Calculations on the (001) surface of Mo2GaB2 (space group I-4m2) (slab: large) with BEEF-vdW, on RPBE's structures yield a BEEF-vdW adsorption energy of CO of -0.38 eV.